Calculated properties

compound	symmetry	functional	result
tetragonal Rh5Sc4Ti	#123	r²SCAN	shear modulus 50.5 GPa; Young's modulus 137 GPa; Poisson ratio 0.35; density 7.61 g/cm³; hydrostatic bulk modulus 155 GPa; universal anisotropy index 0.17
rhombohedral F6MgSn	#148	r²SCAN shifted to the HSE06 gap	refractive index at long wavelengths 1.41; electronic permittivity 1.98; refractive index at 589 nm 1.42; birefringence at long wavelengths 0.001; birefringence at 589 nm 0.001; Abbe number 95
hexagonal CaCo3Ge2	#191	r²SCAN	mean Bader basin volume (Ca) 12.8 Å³; mean Bader basin volume (Co) 14.7 Å³; mean Bader basin volume (Ge) 15.9 Å³
orthorhombic Ca5Sn5Zn2	#71	r²SCAN	interband ε2 (3 eV) 16; interband ε2 (5 eV) 5.2
tetragonal Ir4RuSc5	#123	r²SCAN	elastic constant (C11) 292 GPa; elastic constant (C12) 119 GPa; elastic constant (C13) 115 GPa; elastic constant (C33) 298 GPa; elastic constant (C44) 83.2 GPa; elastic constant (C66) 83.8 GPa
KPb2ScCl8	P2/m	r²SCAN+rVV10	energy above hull 64 meV/atom; cohesive energy 3.72 eV/atom; density 3.65 g/cm³; formation energy with spin-orbit coupling -1.850 eV/atom
tetragonal CFeMgRh2	#123	r²SCAN	interband ε2 (3 eV) 17; interband ε2 (5 eV) 5.9
cubic PTh	#225	r²SCAN	mean Bader charge (Th) 1.90 e; mean Bader charge (P) -1.90 e
monoclinic Ca4F10Li	#12	r²SCAN	volume 12.7 Å³ per atom
monoclinic AgBr3KRb	#11	r²SCAN+rVV10	mean Bader charge (Rb) 0.85 e; mean Bader charge (K) 0.83 e; mean Bader charge (Ag) 0.42 e; mean Bader charge (Br) -0.70 e
cubic PoYb	#225	r²SCAN+rVV10	mean Bader basin volume (Yb) 18.6 Å³; mean Bader basin volume (Po) 47.1 Å³
monoclinic Ca3O13P4	#15	r²SCAN shifted to the HSE06 gap	refractive index at long wavelengths 1.63; electronic permittivity 2.65; refractive index at 589 nm 1.64; birefringence at long wavelengths 0.025; birefringence at 589 nm 0.026; Abbe number 77